MACE-MPA-0 (machine-learned potential) gives V₂B₃ [Cmcm, #63] (+1% isotropic strain within the (001) plane) a lowest zone-centre optic mode frequency (negative when imaginary) of 163.0 cm^-1. GGA-PBEsol predicts that ZnRu₂La₂ [Immm, #71] has a formation energy per atom of -0.2 eV per atom. r²SCAN gives Cs2KMoBr4F2 [I4/mmm] a magnetic moment of 0.3 Bohr magnetons per atom. PET-OMAD-S (machine-learned potential) gives Ni₃Si [Pm3̄m, #221] (remark: without LO-TO splitting) an ω_max(Γ) of 339 cm^-1.